Q: What does rev-vdW-DF2//r2SCAN+rVV10 give for the etch step (*N)3Si(NH2) + H2O(g) → (*N)2Si(NH2)(OH) + *NH (H2O breaking the Si-N back bond) on amorphous Si3N4 with 4.3 NH2 and 4.3 NH per nm² (at the Si that starts bonded to N at 1.73, N at 1.73, N at 1.79 and N at 1.79 Å, whose 1.79 Å bond breaks, 1.16 nm² cell) (remark: r2SCAN+rVV10 missed its lab check on barriers; its edge-sharing tetrahedra may be unusually reactive; one patch of a glass that a learned potential made; one site of one small amorphous model; the surface is metastable, as it has a lower form)?
A: The activation barrier (from the adsorbed state) is 0.87 eV, the transition-state energy (relative to the separated reactants) is 0.19 eV and the reverse barrier is 1.55 eV.

Task: estimate the HSE06-D3(BJ)//r2SCAN+rVV10 result for the etch step COF2(g) → COF (on 2 Si) + F (on 1 Si) (COF2 breaking its C-F bond) on clean silicon (100) surface with buckled Si-Si dimers and p(2×2) periodicity (1.18 nm² cell) (remark: not checked against measurements).
Answer: activation barrier (from the adsorbed state) 0.54 eV, transition-state energy (relative to the separated reactants) -0.84 eV and reverse barrier 2.00 eV

Q: What does RPBE//r2SCAN+rVV10 give for the ligand transfer F* + SiCl4 → Cl* + SiFCl3, which hands Cl to a top Si atom (originally bonded to 3 O and 1 F) on α-cristobalite SiO₂(101) with 4.9 F atoms per nm² (1.63 nm² cell) (remark: r2SCAN+rVV10 missed its lab check on barriers)?
A: The activation barrier (from the adsorbed state) is 2.32 eV, the transition-state energy (relative to the separated reactants) is 2.56 eV, the reverse barrier (from the adsorbed products) is 2.30 eV and the overall barrier (largest rise from any state to a later one, desorption included) is 2.56 eV.

Task: estimate the rev-vdW-DF2//r2SCAN+rVV10 result for the reaction O-H* + SiH2(NEt2)2 → O-SiH2(NEt2)* + HNEt2 (first ligand exchange) on hydroxylated α-Al2O3(0001), with 15.3 bridging OH per nm² (1.37 nm² cell) (remark: r2SCAN+rVV10 missed its lab check on barriers).
Answer: activation barrier (from the adsorbed state) 0.55 eV, transition-state energy (relative to the separated reactants) -0.13 eV, reverse barrier (from the adsorbed products) 1.05 eV and overall barrier (largest rise from any state to a later one, desorption included) 0.55 eV

Task: estimate the rev-vdW-DF2//r2SCAN+rVV10 result for the reaction SiH2* → Si* + H2(g) (elimination from an adsorbed fragment; the group's H leaves with one of its own H atoms) bridging the two atoms of one dimer (Ge and Ge) on otherwise hydrogen-covered silicon (001)-(2×1) surface with a germanium top layer (2.36 nm² cell) (remark: not checked against measurements; a higher saddle may lie on the way).
Answer: activation barrier 1.66 eV and reverse barrier (from the adsorbed products) 0.44 eV

Task: estimate the ωB97M-V//r2SCAN+rVV10 result for the reaction OH* + BuPO3H2 → O2P(OH)Bu* + H2O (BuPO3H2 = butylphosphonic acid) on amorphous HfO2 with 6.7 OH per nm² (1.19 nm² cell) (remark: r2SCAN+rVV10 missed its lab check on barriers; a higher saddle may lie on the way; a lower path may exist; one patch of a glass that a learned potential made).
Answer: activation barrier (from the adsorbed state) 0.07 eV, transition-state energy (relative to the separated reactants) -2.08 eV and largest barrier from a minimum on the path itself 0.17 eV

Task: estimate the r2SCAN+rVV10 result for the reaction Ge-H* + Ge2H6 → Ge-GeH3* + GeH4 on H-terminated Ge(100)-(2×1), one H per surface dimer atom (1.28 nm² cell) (remark: this method missed its lab check on barriers; a lower path may exist).
Answer: activation barrier (from the adsorbed state) 2.21 eV and transition-state energy (relative to the separated reactants) 1.83 eV